First-principles data

- YBiPuO2 (space group I4mm): r²SCAN density of states at the Fermi level with spin-orbit coupling 0.40 per eV per atom
- Fe3Te4 (space group R-3): r²SCAN density of states at the Fermi level with spin-orbit coupling 0.44 per eV per atom